Simulation summary

AlN:Zn,V (25 and 12.5 cat%, respectively), layered hexagonal structure with the layers fixed flat, stress-free, one quasi-random Al30Zn12V6N48 cell by DFT-LDA (remark: not checked against measurements) -> relative energy (wurtzite phase = 0) 149.4 meV per formula unit
vacant Si site near the interface between a pseudomorphic Si0.75Ge0.25 layer and its Si(001) substrate, 7.6 Å into the Si0.75Ge0.25 from interface 1, at a site bonded to 1 Ge + 3 Si by HSE (remark: one site in one model) -> total spin magnetisation in charge state -1 1 μB, smallest Si-Si interatomic distance across the vacant site (charge state -1) 2.84 Å, max. Hirshfeld spin per atom (Si, q = -1) 0.28 μB